transition-state theory on r2SCAN+rVV10 with PBEsol's prefactor run on a single Bi adatom at an A step (with a square microfacet) of Rh(111) (remark: this method missed its lab check on barriers; the slab's magnetism may be an artefact; the prefactor is assumed, and may be tenfold off) finished: step-edge exchange rate per path for adatom descent at 25 °C = 0.36 s⁻¹, step-edge exchange rate per path for adatom descent at 100 °C = 120 s⁻¹, step-edge exchange rate per path for adatom descent at 250 °C = 91000 s⁻¹, step-edge exchange rate per path for adatom descent at 400 °C = 3.6e+06 s⁻¹
transition-state theory on PBEsol with r2SCAN+rVV10's prefactor run on one Sn adatom at the triangular-microfaceted B step of the Cu(111) surface (remark: the same calculation in r2SCAN+rVV10 missed its lab check on barriers; the prefactor is assumed, and may be tenfold off) finished: step-edge exchange rate per path for adatom descent at 25 °C = 2.6e+10 s⁻¹, step-edge exchange rate per path for adatom descent at 100 °C = 5.5e+10 s⁻¹